With r²SCANh, we obtain for cubic K₃Sb in Fm-3m, #225 an energy of formation of -0.6 eV per atom. Experimentally, K3Sb (phase not stated) has a formation enthalpy of -188.4 kJ/mol, or -0.4882 eV/atom. Calculations on Au2In3 in P63/mmc with r²SCAN yield an energy of formation of -0.3 eV per atom. Calculations on Ga₃OCl₄ in P-1, #2 with r²SCAN+rVV10 yield an energy of formation of -1.3 eV per atom. With r²SCAN, we obtain for NiGe4As2 in Pnma an energy of formation of 0.1 eV per atom.